{"compound": "PdNi2Au3Sn6", "space_group": "P-3m1", "method": "HSEsol", "density of states within about 0.4 eV of the Fermi level [states/eV per atom]": 0.335}
{"compound": "NiAu2Zn2", "space_group": "No. 12", "system": "(001)-oriented surface, 10.6 Å slab", "method": "vdW-DF2", "remark": "doubtful: it includes the strain energy of another functional's geometry", "surface energy [J/m²]": 0.21}
{"compound": "GdCu5", "space_group": "No. 216", "system": "Mn_Cu (6-fold site), 1 out of 20", "method": "DFT (PBEsol)", "substitution energy [eV]": 0.79}
{"compound": "Ti2AlO5", "space_group": "No. 63", "system": "(001)-oriented surface, 14.5 Å slab", "method": "optPBE-vdW", "density of states within about 0.2 eV of the Fermi level [states/eV per atom]": 0.542}
{"compound": "Cs2LiCrBr6", "space_group": "No. 164", "system": "(11-20)-oriented surface, 11.2 Å slab", "method": "HSE12s", "theoretical band gap [eV]": 2.74}
{"compound": "Zr4Se3S", "space_group": "No. 5", "method": "HSE06 hybrid DFT", "remark": "doubtful: it includes the strain energy of another functional's geometry", "energy of mixing from ZrS and ZrSe in the I41md structure [meV/atom]": 15.99}
{"compound": "MoAl", "system": "thin (100)-oriented layer, roughly 8 Å in thickness, outermost Al sites occupied by Ti", "method": "r2SCAN meta-GGA", "theoretical band gap [eV]": 0.00}
{"compound": "Ba2Sr3Ga5Sn", "space_group": "P-6m2", "system": "neutral Ba interstitial, 33-atom cell", "method": "DFT (PBEsol)", "largest shift of a host atom [Å]": 2.143}
{"compound": "La2Al4SnSi3", "space_group": "No. 38", "method": "HSE12s+SOC", "density of states within about 0.4 eV of the Fermi level [states/eV per atom]": 0.457, "energy of mixing from LaAl2Si2 and LaAl2Sn2 in the I4/mmm structure [meV/atom]": 21.00}
{"compound": "KScO2", "space_group": "P63/mmc", "system": "(11-20) surface, 4.8 Å film", "method": "MACE-MPA-0 (machine-learned potential)", "surface energy [J/m²]": 0.99}
{"compound": "Zr4CuP", "space_group": "No. 124", "system": "B_P, 1 out of 4", "method": "r2SCAN meta-GGA", "substitution energy [eV]": 2.17}
{"compound": "La8SnBi4Te3", "space_group": "R-3m", "system": "Sb substituting for Bi (site 1 of 2), 1 in 8", "method": "HSE06 hybrid DFT", "substitution energy [eV]": -0.42}
{"compound": "Ca2CrTaO6", "space_group": "No. 12", "system": "Ti_Cr, 1 out of 4", "method": "vdW-DF-C09", "remark": "not the ground state", "largest spin moment on one atom [μB]": 2.572}
{"compound": "ZrNi2Sn", "space_group": "No. 194", "system": "(10-10)-oriented surface, 11.0 Å slab", "method": "r2SCAN meta-GGA", "surface energy [J/m²]": 2.23}
{"compound": "Hf4Zn5GaAl6", "space_group": "No. 69", "system": "intermediate pair", "method": "PET-OMAD-S (machine-learned potential)", "interaction energy of the pair (negative for attraction) [eV]": 0.036}
{"compound": "h-ScRuSi", "system": "Ga_Si (9-fold site), 1 out of 9", "method": "HSE06 hybrid DFT", "density of states within about 0.4 eV of the Fermi level [states/eV per atom]": 0.122}
{"compound": "TiWMo2Si8", "space_group": "No. 123", "system": "Ag_Mo, 1 out of 8", "method": "r2SCAN meta-GGA", "substitution energy [eV]": 4.39}
{"compound": "RhPt2", "space_group": "No. 139", "system": "v_Rh^0, supercell of 27 atoms, under platinum-rich conditions", "method": "HSE06 hybrid DFT", "remark": "doubtful: it includes the strain energy of another functional's geometry", "defect formation energy [eV]": 0.50}
{"compound": "pyrite-type PdSe2", "system": "Nb_Pd, 1 out of 8", "method": "rev-vdW-DF2", "density of states within about 0.4 eV of the Fermi level [states/eV per atom]": 0.614}
{"compound": "MgPb4S2Se3", "space_group": "Cm", "system": "Sb substituting for Pb (site 4 of 4), 1 in 12", "method": "r2SCAN+SOC", "remark": "doubtful: it includes the strain energy of another functional's geometry", "substitution energy [eV]": 1.27}
{"compound": "InAl4P2As3", "space_group": "Cm", "system": "(010) surface, 4.0 Å film", "method": "HSE06 hybrid DFT", "theoretical band gap [eV]": 2.70}
{"compound": "B2 TiRu", "space_group": "No. 221", "system": "Mn_Ti, 25% Mn doping", "method": "PBEsol+DMFT", "largest lasting moment of a d shell in the paramagnet [μB]": 3.390, "largest instantaneous moment of a d shell [μB]": 3.612}
{"compound": "Hf2Ti2N3", "space_group": "No. 12", "system": "(001)-oriented surface, 10.1 Å slab", "method": "r2SCAN meta-GGA", "surface energy [J/m²]": 2.16}
{"compound": "Cu3Sn", "space_group": "No. 194", "system": "Pb_Cu, 1 out of 18", "method": "r2SCAN meta-GGA", "remark": "doubtful", "substitution energy [eV]": 2.20}